First-principles data

We ran rev-vdW-DF2 on the conversion of cyclo[CH$_{2}$CH$_{2}$CHCHCH] to cyclopentadiene and atomic hydrogen (all species adsorbed) on the aluminum/cobalt-terminated (110) plane of CoAl (remark: this method missed its lab check) and found that its barrier height from the adsorbed reactant to the transition state is 0.37 eV. We ran optB88-vdW//rev-vdW-DF2 on the reaction SiClCH3* → CH3* + SiCl* on Si-terminated Mo3Si(110) (remark: the same calculation in rev-vdW-DF2 missed its lab check) and found that its barrier height from the adsorbed reactant to the transition state is 1.28 eV. We ran r²SCAN+rVV10//rev-vdW-DF2 on the elementary step cyclo[CH$_{2}$CH$_{2}$CH$_{2}$CH$_{2}$CH$_{2}$CH$_{2}$CH$_{2}$CH]* → cyclo[CH$_{2}$CH$_{2}$CH$_{2}$CH$_{2}$CH$_{2}$CH$_{2}$CHCH]* + H* on the Rh(111) surface (remark: the same calculation in rev-vdW-DF2 missed its lab check; the slab's lower magnetic state isn't used) and found that its barrier height from the adsorbed reactant to the transition state is 0.37 eV. We ran rev-vdW-DF2 on the reaction Ru(acac)(CO)2* → Ru(CO)2* + acac* on Al-terminated RuAl(100) (acac: acetylacetonate) (remark: this method missed its lab check; an earlier saddle may be higher) and found that its barrier height from the adsorbed reactant to the transition state is 0.27 eV.